{"formula": "hexagonal La2O3", "sg": "P-3m1", "case": "Zr on La's site next to interstitial O, charge 0, spin 1/2, about Cs symmetry, nucleus: La with 7 O at 2.37 to 2.72 Å, 2.42 Å from the atom with the most spin", "xc": "HSE06 hybrid DFT", "remark": "this charge is never the stable one; the isotropic part lacks core polarization", "isotropic part of the ¹³⁹La hyperfine tensor [MHz]": 61.6, "anisotropic ¹³⁹La hyperfine coupling constant b (A∥ = a + 2b) [MHz]": 21.0}